DFT results

amorphous InGaZnO4 generated with a cooling rate of 270 K/ps, O atom (bonded to 1 In, 1 Ga and 1 Zn; 3.64 Å from the defect) at interstitial H (charge +1; as a hydroxyl; nearest metals Ga at 2.4 Å, In at 2.6 Å, In at 2.8 Å, Zn at 2.9 Å and Ga at 3.1 Å) by r²SCAN (remark: such values missed their lab check; a learned potential made the glass) → nuclear quadrupole coupling constant C_Q of ¹⁷O 5.26 MHz, electric field gradient asymmetry parameter 0.13